Q: What does revPBE give for ordered Ba0.6Sr0.4TiO3 (space group C2/m)?
A: The clamped-ion dielectric permittivity ε(∞) is 6.55.